Calculated properties

hydroxylated m-ZrO2(-111) (2.3 terminal OH, 2.3 bridging OH and 2.3 H2O per nm²), reaction O-H* + Ti(NMe2)4 → O-Ti(NMe2)3* + HNMe2 (first ligand exchange), 1.33 nm² cell by r2SCAN+rVV10 -> net Bader charge of the reacting H atom at the saddle point 0.56 e, net Bader charge of the reacting Ti atom at the saddle point 2.05 e, net Bader charge of the reacting N atom at the saddle point -1.22 e